interstitial B at the metastable form of the coincidence interface of Al-terminated θ-CuAl2(001) with N-terminated WC-type TaN(0001) (most stable interstitial site that displaces no host atom, one solute atom per 1.08 nm², matched at 3:15 surface cells, rotated by 15°, TaN strained by 0.1% and -3.7%) was studied in r2SCAN (remark: not checked against measurements; an idealized interface, with no sites tried inside the TaN; the clean interface may be only metastable; a lower structure may exist), where its ΔE_seg (bulk interstitial reference in CuAl₂, negative = segregation favored) equals -0.43 eV.